Computed values

1. trigonal Bi2O6Zn (11-20) surface (No. 162), 8.2 Å film: r2SCAN+D3(BJ) VBM depth below vacuum 8.0 eV
2. Ba2F6Ni, thin (0001)-oriented layer, about 9 Å thick (on the ordered crystal's own axes), with Pb for the outermost Ba: HISS VBM depth below vacuum 8.8 eV
3. tetragonal Ag4CaP2 (001) surface (No. 136), 4.1 Å film: HSE06 VBM depth below vacuum 4.9 eV
4. rhombohedral BiISr2 (11-20) surface (No. 166), 4.9 Å film: r2SCAN VBM depth below vacuum 3.8 eV